At the r²SCAN level, SrSn4(PO4)6 in R-3 shows a frequency of the highest phonon mode of 1259 cm^-1, a maximum longitudinal phonon frequency at the Gamma point of 1259 cm^-1, a phonon band centre of 496 cm^-1, a Debye temperature from the first moment of the phonon density of states of 951 K, a largest phonon DOS gap of 306 cm^-1 and a zero-point energy of 92.2 meV atom⁻¹. At the r2SCAN+SOC level, ordered CdTe0.75Se0.25 in P-43m (remark: The undoped crystal's own electrons and holes change the coefficient by 10 μV/K or more up to 10¹⁸ per cm³ at 900 K, and the second set's often at heavier doping and lower temperature too. Those values hang on the gap, and on giving electrons and holes the same relaxation time. r2SCAN usually makes a gap too narrow. HSE06 gives these bands a gap of 1.17 eV) shows an intrinsic carrier concentration ni at T = 600 K of 3.6e+15 cm⁻³ and an intrinsic carrier concentration ni at T = 900 K of 1.1e+17 cm⁻³.